Computed values

Calculations on CuNi [P-6m2] (on the lattice of PdNi) with DFT-PBEsol (remark: doubtful) yield a N(E) within ~0.2 eV of E$_{F}$ of 1.066 states/eV per atom, a spin polarization near the Fermi level of -30.14 % and an intraband plasma frequency ω$_{p}$ (E ∥ c) of 3.752 eV.
Calculations on Ga$_{3}$PAsSb [P3m1, trigonal] with DFT-PBE yield a N(E) within ~0.2 eV of E$_{F}$ of 0.029 states/eV per atom.
Calculations on Al4PbSi [R3m] with vdW-DF-cx yield a N(E) within ~0.2 eV of E$_{F}$ of 0.444 states/eV per atom.
Calculations on VO2 [P42/mnm] (on the lattice of NbO2) with DFT-PBE yield a N(E) within ~0.2 eV of E$_{F}$ of 0.639 states/eV per atom, a spin polarization near the Fermi level of 99.71 % and a largest atomic spin magnetic moment of 1.119 Bohr magnetons.
With DFT (LDA), we obtain for InCu2 [P6/mmm] a N(E) within ~0.2 eV of E$_{F}$ of 0.208 states/eV per atom and an average v$_{F}$ of 11.54 10⁵ m/s.
Calculations on beta1-NiZn ((001) in-plane biaxial strain of +3%) with DFT (r2SCAN) yield a N(E) within ~0.2 eV of E$_{F}$ of 0.367 states/eV per atom and an average v$_{F}$ of 6.372 10⁵ m/s.
Calculations on V$_{3}$Mn$_{3}$Sn$_{2}$ [Amm2, orthorhombic] ((001) in-plane biaxial strain of -0.8%) with DFT (LDA) (remark: doubtful) yield a N(E) within ~0.2 eV of E$_{F}$ of 0.930 states/eV per atom, a spin polarization near the Fermi level of 19.86 % and a largest atomic spin magnetic moment of 1.722 Bohr magnetons.
Calculations on Au3CuSn4 [P2/m] (-2% uniaxial strain along [001]) with DFT-PBEsol yield a N(E) within ~0.2 eV of E$_{F}$ of 0.324 states/eV per atom, an E(ε) − E(0) of 1.524 meV per atom and a σ$_{uniaxial}$ (tensile > 0) of -1.280 GPa.
Calculations on Sn [P63/mmc] (+1.6% biaxial strain in the (11-20) plane, other dimensions held) with DFT-PBEsol yield a N(E) within ~0.2 eV of E$_{F}$ of 0.058 states/eV per atom, an E(ε) − E(0) of 5.420 meV per atom and an average in-plane stress (σ$_{xx}$ + σ$_{yy}$)/2 (tensile > 0) of 1.482 GPa.
Calculations on Fe [Fm-3m, cubic] with RPBE (remark: doubtful) yield a N(E) within ~0.2 eV of E$_{F}$ of 1.622 states/eV per atom and an average v$_{F}$ of 3.743 10⁵ m/s.
Experimentally, unstrained TiAl (γ, P4/mmm) has a shear modulus of 75.7 GPa (298 K) and a Young's modulus of 175 GPa. Calculations on TiAl [P4/mmm, tetragonal] (using the MnAl cell parameters) with DFT (LDA) yield a N(E) within ~0.2 eV of E$_{F}$ of 0.736 states/eV per atom, an average v$_{F}$ of 4.293 10⁵ m/s, a Voigt–Reuss–Hill shear modulus of 105.9 GPa, a polycrystalline Young's modulus (Hill) of 280.2 GPa, a C$_{11}$ of 354.2 GPa and a C$_{12}$ of 197.2 GPa.
Calculations on delta′-NbN [P63/mmc] with AM05 yield a N(E) within ~0.2 eV of E$_{F}$ of 0.300 states/eV per atom, an average v$_{F}$ of 4.336 10⁵ m/s and a ΔE relative to the B1 phase of -22.67 meV per atom.
With DFT (r2SCAN), we obtain for TiVO4 [Cmmm] a N(E) within ~0.2 eV of E$_{F}$ of 0.437 states/eV per atom, a spin polarization near the Fermi level of 100 % and a largest atomic spin magnetic moment of 1.039 Bohr magnetons.
With SCAN, we obtain for SrInP [P-6m2, hexagonal] a N(E) within ~0.2 eV of E$_{F}$ of 0.392 states/eV per atom and an average v$_{F}$ of 5.609 10⁵ m/s.
Calculations on Ru2NF2Cl [Pmmm] with AM05 yield a N(E) within ~0.2 eV of E$_{F}$ of 0.541 states/eV per atom.
With WC, we obtain for Co$_{2}$AgPd [P2/m, monoclinic] (uniaxially strained by +1% along [001]) a N(E) within ~0.2 eV of E$_{F}$ of 1.180 states/eV per atom, an average v$_{F}$ of 2.789 10⁵ m/s, a spin polarization near the Fermi level of -74.75 % and a largest atomic spin magnetic moment of 1.809 Bohr magnetons.
Calculations on ZrTiSi$_{2}$ [Pmc2$_{1}$, orthorhombic] with DFT-PBEsol yield a N(E) within ~0.2 eV of E$_{F}$ of 0.293 states/eV per atom.
Calculations on ZrAgTeSe [R3m, rhombohedral] (at 4 gigapascals) with DFT-PBEsol yield a N(E) within ~0.2 eV of E$_{F}$ of 0.574 states/eV per atom and an average v$_{F}$ of 4.246 10⁵ m/s.
Calculations on SrCu$_{2}$As$_{2}$ [P-3m1, trigonal] ((0001) in-plane biaxial strain of +1.2%) with DFT-PBEsol yield a N(E) within ~0.2 eV of E$_{F}$ of 0.713 states/eV per atom, an E(ε) − E(0) of 1.450 meV per atom and an average in-plane stress (σ$_{xx}$ + σ$_{yy}$)/2 (tensile > 0) of 0.862 GPa.
Calculations on Cd$_{2}$SSe [P4/mmm, tetragonal] (at 8 gigapascals) with DFT-PBEsol yield a N(E) within ~0.2 eV of E$_{F}$ of 0.116 states/eV per atom.
Calculations on NbTiSi$_{2}$ [Cmmm, orthorhombic] (using the HfTiSi$_{2}$ cell parameters) with DFT (LDA) yield a N(E) within ~0.2 eV of E$_{F}$ of 0.610 states/eV per atom.
With SCAN, we obtain for simple cubic Sb (remark: doubtful) a N(E) within ~0.2 eV of E$_{F}$ of 0.486 states/eV per atom.
With DFT (r2SCAN), we obtain for In$_{4}$P$_{2}$NSb [R3m, rhombohedral] a N(E) within ~0.2 eV of E$_{F}$ of 0.088 states/eV per atom.
With optB86b-vdW, we obtain for beta-MnO$_{2}$ [P4$_{2}$/mnm, tetragonal] (at 5 gigapascals) (remark: doubtful) a N(E) within ~0.2 eV of E$_{F}$ of 0.175 states/eV per atom and a spin polarization near the Fermi level of 46.96 %.